Calculated properties

With r2SCAN with HSE06's shift, we obtain for a-C-Si-N-H (27 at.% Si, 23 at.% N and 13 at.% H, balance C, ρ = 2.996 g/cm³) (remark: a learned potential made the glass; this method failed a lab check: refractive index) an index of refraction (n) for 633 nm light of 2.474.